Simulation summary

compound  space group  case  method  remark  result
magnesium mercury sulfide (MgHgS2)  I-42d  As substitutional on S (AsS), 1 in 16  N12  doubtful  total magnetic moment per cell 0.113 μB; maximum spin magnetic moment on a single atom 0.029 μB
tantalum niobium nitride (TaNbN2)  P-3m1  -  r2SCAN+rVV10  -  DOS near E_F (about ±0.4 eV) 0.273 states/eV per atom
MgPd2Zn  I4/mmm  neutral Pd vacancy, 32-atom cell, from the pure elements  r2SCAN+SOC  -  defect formation enthalpy ΔH_f 1.69 eV
intermetallic CaPd4Sn2  I4/mcm  Cu substitutional on Pd (CuPd), 1 in 16  PBEsol  -  DOS near E_F (about ±0.4 eV) 0.400 states/eV per atom
intermetallic Sr3YPt8  Cm  neutral missing Pt atom (VPt) (site 1 of 4), 36-atom cell  PBEsol  -  DOS near E_F (about ±0.4 eV) 0.586 states/eV per atom
intermetallic In3Ga2Sn2(100)  C2/m  10.2 Å film  PBEsol  -  E_vac − E_F 4.04 eV
aluminum telluride (Al2Te5)  I4/m  -  PET-OMat-S (machine-learned potential)  -  G_VRH 16.26 GPa; polycrystalline Young's modulus (Hill) 34.91 GPa; elastic modulus C11 30.96 GPa; elastic modulus C12 -7.36 GPa; elastic modulus C13 9.71 GPa; elastic modulus C33 54.05 GPa
intermetallic V2CrMn  Fm-3m  -  HSE06  -  computed bandgap energy 0.00 eV
Pd5Ag2  C2/c  (001) surface, 10.7 Å film  r2SCAN-L  -  DOS near E_F (about ±0.2 eV) 1.541 states/eV per atom
intermetallic YAuAgIn  Imm2  -  r2SCAN  -  cell volume per atom 20.9 Å3/atom
NbSnTe3Se  Pm  -  rev-vdW-DF2  -  cell volume per atom 29.3 Å3/atom
Mg3SeTe2  Cc  (010) surface, 13.3 Å film  HSE06  -  computed bandgap energy 3.26 eV
intermetallic Ta5Ti  P-6m2  -  r2SCAN  -  computed bandgap energy 0.00 eV
Ru3ZrHf2Ge2Si  Amm2  -  MACE-MPA-0 (machine-learned potential)  -  Debye temperature from elastic constants 383.9 K
ZnGa4GeN6  Cm  B substituting for Ga (site 1 of 2), 1 in 12  PBEsol  doubtful: the cell isn't fully relaxed  substitution energy 0.54 eV
technetium silicide (TcSi)  P213  neutral missing Tc atom (VTc), 32-atom cell  PBEsol  -  DOS near E_F (about ±0.4 eV) 0.685 states/eV per atom
rubidium oxide (Rb2O)  R-3m  neutral H interstitial (H_i), 24-atom cell  HSE06  doubtful  total magnetic moment per cell 0.500 μB; maximum spin magnetic moment on a single atom 0.008 μB
intermetallic Y2LuNi3In3  Amm2  -  optPBE-vdW  -  DOS near E_F (about ±0.4 eV) 0.694 states/eV per atom
zirconium copper aluminum silicide (Zr3CuAl3Si2)  P-62m  (10-10) surface plane, 5.8 Å film  TASK  -  DOS near E_F (about ±0.2 eV) 0.578 states/eV per atom
Ti3SiC  Cmcm  Zr substitutional on Ti (ZrTi) (14-fold site), 1 in 18  LDA  doubtful: it includes the strain energy of another functional's geometry  substitution energy 0.32 eV
Ag3SiTe4  Pmn21  -  r2SCAN  -  computed bandgap energy 0.00 eV
Cu2SnS2Se  Cmc21  (110) surface, 11.6 Å film  HLE17  -  valence band maximum below the vacuum level 6.31 eV
intermetallic Ti3TaNb(110)  C2/m  9.6 Å film  HISS  -  computed bandgap energy 0.00 eV
palladium niobium selenide (PdNb2Se6)  C2/m  Sb substitutional on Se (SbSe) (site 2 of 3), 1 in 30  r2SCAN+D3(BJ)  -  DOS near E_F (about ±0.4 eV) 0.240 states/eV per atom